First-principles data

Within r²SCAN, In₃Ti₇ (C2/m) is found to have an elastic tensor component C44 of 81.7 GPa, an elastic tensor component C55 of 30.7 GPa, an elastic tensor component C66 of 74.7 GPa, an elastic tensor component C15 of 23.9 GPa, an elastic tensor component C25 of -7.9 GPa and an elastic tensor component C35 of -18.7 GPa. boron nitride (P-6m2) was studied in r²SCAN+rVV10, where its elastic tensor component C11 equals 931 GPa, its elastic tensor component C12 equals 205 GPa, its elastic tensor component C13 equals -0.9 GPa, its elastic tensor component C33 equals 38.1 GPa and its elastic tensor component C44 equals 6.5 GPa. Rh₄InSe₈ (F-43m) was studied in r²SCAN, where its elastic tensor component C11 equals 78.8 GPa, its elastic tensor component C12 equals 58.0 GPa and its elastic tensor component C44 equals 14.6 GPa. In₂Mg₃F₈ (C2/m) was studied in r²SCAN+rVV10, where its elastic tensor component C46 equals -6.5 GPa. Within r²SCAN, Ti₂ZrCaO₇ (P-1) is found to have an elastic tensor component C11 of 264 GPa, an elastic tensor component C12 of 99.7 GPa, an elastic tensor component C13 of 133 GPa, an elastic tensor component C22 of 273 GPa, an elastic tensor component C23 of 131 GPa and an elastic tensor component C33 of 321 GPa. Within r²SCAN, LaAuAl (Pnma) is found to have an elastic tensor component C44 of 41.9 GPa, an elastic tensor component C55 of 25.7 GPa and an elastic tensor component C66 of 26.5 GPa. NaBa3Eu3Si6O20 (Ama2) was studied in r²SCAN, where its elastic tensor component C11 equals 176 GPa, its elastic tensor component C12 equals 69.4 GPa, its elastic tensor component C13 equals 53.2 GPa, its elastic tensor component C22 equals 145 GPa, its elastic tensor component C23 equals 56.5 GPa and its elastic tensor component C33 equals 145 GPa. LiBH4·H2O (P21/c) was studied in r²SCAN+rVV10, where its elastic tensor component C44 equals 8.2 GPa, its elastic tensor component C55 equals 7.1 GPa, its elastic tensor component C66 equals 5.4 GPa, its elastic tensor component C15 equals 6.4 GPa, its elastic tensor component C25 equals 3.5 GPa and its elastic tensor component C35 equals 0.5 GPa. Within r²SCAN, GeSi (Pmma) is found to have an elastic tensor component C11 of 177 GPa, an elastic tensor component C12 of 24.7 GPa, an elastic tensor component C13 of 52.0 GPa, an elastic tensor component C22 of 177 GPa, an elastic tensor component C23 of 52.8 GPa and an elastic tensor component C33 of 147 GPa. Within r²SCAN, Ca2CuGa3 (Cm) is found to have an elastic tensor component C44 of 45.4 GPa, an elastic tensor component C55 of 30.1 GPa, an elastic tensor component C66 of 46.9 GPa, an elastic tensor component C15 of -1.1 GPa, an elastic tensor component C25 of 7.4 GPa and an elastic tensor component C35 of -0.6 GPa. Within r²SCAN+U, V₃Ba₂O₉ (P2₁) is found to have an elastic tensor component C46 of -0.3 GPa. marcasite iron(II) disulfide was studied in r²SCAN, where its elastic tensor component C11 equals 321 GPa, its elastic tensor component C12 equals 33.6 GPa, its elastic tensor component C13 equals 102 GPa, its elastic tensor component C22 equals 416 GPa, its elastic tensor component C23 equals 38.4 GPa and its elastic tensor component C33 equals 313 GPa. IrMg₂Ge₂ (C2/m) was studied in r²SCAN, where its elastic tensor component C46 equals 7.1 GPa. Within r²SCAN, Ca₂O₂F₂ (C2/m) is found to have an elastic tensor component C44 of 50.5 GPa, an elastic tensor component C55 of 59.9 GPa, an elastic tensor component C66 of 46.6 GPa, an elastic tensor component C15 of -0.7 GPa, an elastic tensor component C25 of 6.1 GPa and an elastic tensor component C35 of 6.4 GPa. Within r²SCAN, wurtzite-stannite ZnAg₂GeS₄ is found to have an elastic tensor component C44 of 15.3 GPa, an elastic tensor component C55 of 17.2 GPa and an elastic tensor component C66 of 15.5 GPa. Within r²SCAN, Fe₄MoZr (F-43m) is found to have an elastic tensor component C11 of 268 GPa, an elastic tensor component C12 of 106 GPa and an elastic tensor component C44 of 99.5 GPa. Ti₃ScBi₃O₁₂ (Pc) was studied in r²SCAN, where its elastic tensor component C46 equals 3.5 GPa. BaMnP2Se8 (P-3) was studied in r²SCAN+rVV10, where its elastic tensor component C15 equals -4.6 GPa. Within r²SCAN, Ga₂La₄O₉ (P2₁/c) is found to have an elastic tensor component C11 of 190 GPa, an elastic tensor component C12 of 89.1 GPa, an elastic tensor component C13 of 79.1 GPa, an elastic tensor component C22 of 199 GPa, an elastic tensor component C23 of 85.2 GPa and an elastic tensor component C33 of 156 GPa. MoAlCa₂O₅ (Cc) was studied in r²SCAN+U, where its elastic tensor component C46 equals -3.1 GPa. Within r²SCAN, GeF₃ (Fm-3m) is found to have an elastic tensor component C11 of 145 GPa, an elastic tensor component C12 of 31.9 GPa and an elastic tensor component C44 of 7.5 GPa. Within r²SCAN, RhNb3(PO4)6 (R3) is found to have an elastic tensor component C11 of 127 GPa, an elastic tensor component C12 of 18.9 GPa, an elastic tensor component C13 of 46.2 GPa, an elastic tensor component C33 of 78.3 GPa, an elastic tensor component C44 of 56.1 GPa and an elastic tensor component C14 of -11.4 GPa. Within r²SCAN, Ga₃Rh₂Co (P4/mmm) is found to have an elastic tensor component C11 of 300 GPa, an elastic tensor component C12 of 143 GPa, an elastic tensor component C13 of 152 GPa, an elastic tensor component C33 of 271 GPa, an elastic tensor component C44 of 97.6 GPa and an elastic tensor component C66 of 93.2 GPa. Al8O5(BO4)(BO3)3 (C2/m) was studied in r²SCAN, where its elastic tensor component C46 equals 2.6 GPa. Within r²SCAN, ScCa₂F₇ (P2₁/c) is found to have an elastic tensor component C46 of 1.7 GPa. Within r²SCAN, FeSiP₆ (C2/m) is found to have an elastic tensor component C11 of 287 GPa, an elastic tensor component C12 of 53.0 GPa, an elastic tensor component C13 of 62.5 GPa, an elastic tensor component C22 of 290 GPa, an elastic tensor component C23 of 54.1 GPa and an elastic tensor component C33 of 272 GPa. Ir2GaB2 (I4/mmm) was studied in r²SCAN (remark: elastically unstable), where its elastic tensor component C11 equals 226 GPa, its elastic tensor component C12 equals 297 GPa, its elastic tensor component C13 equals 197 GPa, its elastic tensor component C33 equals 448 GPa, its elastic tensor component C44 equals 115 GPa and its elastic tensor component C66 equals 89.1 GPa. Within r²SCAN, Rh₇Ba₃B₂ (R-3m) is found to have an elastic tensor component C11 of 193 GPa, an elastic tensor component C12 of 74.3 GPa, an elastic tensor component C13 of 75.6 GPa, an elastic tensor component C33 of 181 GPa, an elastic tensor component C44 of 26.4 GPa and an elastic tensor component C14 of 3.4 GPa. AlCuPt₂ (I4/mmm) was studied in r²SCAN, where its elastic tensor component C11 equals 305 GPa, its elastic tensor component C12 equals 169 GPa, its elastic tensor component C13 equals 187 GPa, its elastic tensor component C33 equals 261 GPa, its elastic tensor component C44 equals 102 GPa and its elastic tensor component C66 equals 118 GPa. Within r²SCAN, AlCuPd (Cmcm) is found to have an elastic tensor component C44 of 62.8 GPa, an elastic tensor component C55 of 109 GPa and an elastic tensor component C66 of 85.5 GPa. Within r²SCAN, La2YScS6 (P21/c) is found to have an elastic tensor component C11 of 99.3 GPa, an elastic tensor component C12 of 62.6 GPa, an elastic tensor component C13 of 45.5 GPa, an elastic tensor component C22 of 149 GPa, an elastic tensor component C23 of 53.4 GPa and an elastic tensor component C33 of 112 GPa. ZnPt₂Hf (Pmmn) was studied in r²SCAN, where its elastic tensor component C44 equals 49.5 GPa, its elastic tensor component C55 equals 42.0 GPa and its elastic tensor component C66 equals 53.3 GPa.